Simulation summary

Ca3MnO4 in C2/m, (010) surface, 6.6 Å film by rigid-ion Morse (force field) → surface energy σ 1.47 J/m^2
HfSe2 in P21/c, (001) surface, 6.5 Å film by DFT (PBE) (remark: doubtful: it includes the strain energy of another functional's geometry) → surface energy σ 0.31 J/m^2
tetragonal Li2PtF6(001) surface in P42/mnm, #136, film thickness 13.7 Å by DFT (PBEsol) → surface energy σ 0.32 J/m^2
orthorhombic PtSi(100) surface in Pnma, #62, film thickness 14.0 Å by PET-OMAD-S (machine-learned potential) → surface energy σ 1.62 J/m^2
orthorhombic ordered In0.5Ga0.5P(100) surface in Pmn21, #31, film thickness 4.0 Å by DFT (PBEsol) → surface energy σ 0.56 J/m^2
orthorhombic ordered Zr0.5Ti0.5Si2(010) surface in Amm2, #38, film thickness 7.2 Å by DFT-LDA (remark: doubtful: it includes the strain energy of another functional's geometry) → surface energy σ 2.28 J/m^2
rhombohedral Al2O3(11-20) surface in R-3, #148, film thickness 4.8 Å by DFT (PBE) (remark: doubtful: it includes the strain energy of another functional's geometry) → surface energy σ 1.47 J/m^2; vs experiment: Al2O3 (phase not stated): mean surface energy = 0.905 J/m² (face)
orthorhombic ordered NiGe0.5Si0.5(010) surface in Pmn21, #31, film thickness 10.7 Å by optB88-vdW → surface energy σ 1.84 J/m^2
hcp Rh(10-11) surface in P63/mmc, #194, film thickness 8.2 Å by RPBE (remark: doubtful: it includes the strain energy of another functional's geometry) → surface energy σ 1.80 J/m^2
tetragonal Zr2Ir(101) surface in I4/mcm, #140, film thickness 10.6 Å by DFT-LDA (remark: doubtful: it includes the strain energy of another functional's geometry) → surface energy σ 2.26 J/m^2
B1 RbF(001) surface, film thickness 23.0 Å by DFT (PBE) → surface energy σ 0.15 J/m^2
cubic Ta3Cu(111) surface in Pm-3m, #221, film thickness 4.6 Å by PET-OMAD-S (machine-learned potential) → surface energy σ 2.41 J/m^2